DFT results

1. ZnO, V_{Zn}-Ga_{Zn} complex, charge 0, spin 1/2, about C1 symmetry, nucleus: O with 3 Zn at 2.00 to 2.01 Å, with the most spin: r2SCAN on HSE06 geometries ¹⁷O quadrupolar coupling constant CQ -6.31 MHz, spin density integrated over the atom's Voronoi cell 0.543 electrons
2. amorphous ZrO2 between TiN(001) electrodes with 5.2 more O per nm², Ti atom (bonded to 1 O at 1.83 Å and 5 N at 2.12 to 2.33 Å; in the electrode's outer plane) in a stack: r2SCAN ΔSCF (remark: atoms' shifts narrowly missed their lab check; one small model of the interface) Ti 2p3/2 core-electron binding energy (CEBE) from the Fermi level, with one-line calibration to experiment 456.08 eV, XPS binding-energy shift of Ti 2p referenced to the average line in the electrode's interior 1.00 eV
3. MoO(OH)Cl2(ads) → MoOCl2(ads) + OH(ads) on Si-terminated t-MoSi2(112): rev-vdW-DF2 (remark: this method puts whole depositions too far uphill) ΔE of reaction with adsorbates at infinite separation -0.57 eV
4. gaseous MgO, name: magnesium monoxide: ωB97M-V//ωB97X-D3(BJ) O-centred 2p character of the orbital holding the additional electron in the structurally relaxed anion 94 %, added-electron orbital character not attributable to occupied free-atom shells (geometry-optimized anion) 6 %, root-mean-square radius of the excess electron's orbital at the optimized anion geometry 1.1 Å
5. NH2-terminated α-cristobalite SiO2(101) surface (4.9 groups per nm²), reaction N-H* + SiMe3(NMe2) → N-SiMe3* + HNMe2 (first ligand exchange), periodic surface cell, 1.63 nm²: rev-vdW-DF2//r2SCAN+rVV10 (remark: not checked against measurements; the surface is metastable, as it has a lower form) E_ads before reaction (negative = bound) -0.58 eV, overall reaction energy, from separated reactants to separated products -0.39 eV, reaction energy excluding product desorption (separated reactants to adsorbed products) -0.74 eV, desorption energy of the gaseous product 0.35 eV
6. the reaction CH3CHCH2N(CH3)CH3* → CH3N(CH3)CH2CHCH2* + H* on Ni/Si-terminated NiSi(111): RPBE//rev-vdW-DF2 reaction barrier measured from the adsorbed reactant 1.80 eV
7. AlNi (Pm-3m), off-center N on Ni's site: PBEsol + defect scattering theory (remark: not checked against measurements) residual resistivity per atomic percent in the dilute limit 13.3 μΩ cm per at.%
8. the gas-phase dissociation WH2F⁺ → WHF + H⁺: ωB97M-V//ωB97X-D3(BJ) (remark: not checked against measurements) 0 K dissociation energy 8.01 eV
9. monoclinic HfO2 (P21/c), interstitial Fe, charge +3, spin 3/2, about Ci symmetry, nucleus: O with 4 Hf at 2.16 to 2.28 Å, 2.58 Å from the atom with the most spin, mean of 2 alike: r2SCAN on HSE06 geometries ¹⁷O quadrupolar coupling constant CQ 1.33 MHz, spin density integrated over the atom's Voronoi cell 0.031 electrons
10. MgF2 (110), reaction MgCl* + F* + HCl(g) → MgCl2* + HF(g) at a top Mg atom (originally bonded to 5 F), 1.58 nm^2 surface supercell: ωB97M-V//r2SCAN+rVV10 (remark: not checked against measurements; a state may be metastable) reaction energy of the ligand uptake step 0.22 eV
11. 4-monolayer-thick WSe2 film stacked AbA/BcB/AbA/BcB from bottom to top, stacking listed bottom to top, anions in uppercase: DFT-LDA (remark: not checked against measurements) a (constrained to the monolayer lattice constant aML) 3.252 Å, potential step ΔV (upper minus lower vacuum) -67.3 mV, out-of-plane polarization P_2D (positive upward) -0.596 pC/m
12. GaInZnO4 (R3m), Au_{Zn} center, modeled as ordered, net charge +1 per defect, ignoring phonon scattering by free carriers, mean over all directions: r2SCAN + T-matrix and Boltzmann transport (remark: this method missed its lab check on dopants that give free carriers; the defect's scattering is probably a little low; the real, disordered material conducts heat much less well) κph (T = 300 K, n_def = 1 × 10¹⁷ cm⁻³) 24.7 W/m·K, phononic thermal conductivity at room temperature with 1 × 10¹⁸ defects per cubic centimeter 24.6 W/m·K, lattice thermal conductivity (LTC) with 1 × 10^19 defects/cm^3 at room temperature 23.1 W/m·K, phonon thermal conductivity at room temperature and a defect density of 1 × 10²⁰ cm⁻³ 17.4 W/m·K, lattice thermal conductivity κL (300 K, 1e21 defects/cm³) 9.10 W/m·K
13. TiCpCl3 adsorbed on Si-terminated C49-TiSi2(021) (axes a < c < b): rev-vdW-DF2 (remark: this method missed its lab check) adsorption energy E_ads (negative = bound) -0.49 eV, formation energy (reference phases: Ti(s), CH4(g), HCl(g), H2(g)) 0.65 eV
14. W (110), bare, reaction Mo(MeCp)(CO)2(NO) → O* + C8H7MoNO2* (Mo(MeCp)(CO)2(NO) = dicarbonyl(methylcyclopentadienyl)(nitrosyl)molybdenum) at a full inhibitor layer of bis(dimethylamino)dimethylsilane (bound by SiMe2(NMe2)2 → SiC4H12N* + C2H6N*; 1.3 per nm²), less one molecule per cell,, cell footprint 1.48 nm², gas pressure set to 10 Pa: transition-state theory on optB88-vdW//r2SCAN+rVV10 (remark: not checked against measurements; an upper limit; with estimated vibrations) base-10 logarithm of the reactive sticking coefficient, 250 °C 0.0
15. IrF6 on Al/Ir-terminated IrAl(110): detailed balance with unit sticking on optB88-vdW//rev-vdW-DF2 (remark: the same calculation in rev-vdW-DF2 missed its lab check on binding energies; the surface itself rearranges; some starts fell apart, so it may be short-lived) log10 of the rate constant for desorption in s⁻¹ at 200 °C -32.6, log10 of the rate constant for desorption in s⁻¹ at 300 °C -24.0, log10 of the rate constant for desorption in s⁻¹ at 400 °C -18.0
16. NH2/NH-terminated β-Si3N4(0001) with 6.0 NH2 nm⁻² and 6.0 NH nm⁻², Hf atom (bonded to 4 O, and to N of the surface) of intact adsorbed Hf(OMe)4, at a coverage of 0.67/nm²: r2SCAN ΔSCF on r2SCAN+rVV10 geometries (remark: its lab check passed, but had no case like this; its calibration, in a metal, may not carry over; less sure for a transition metal in a compound) Hf 4f7/2 XPS peak position on a binding-energy scale zeroed at the adsorbate-free surface's vacuum level and calibrated with one measured line 20.19 eV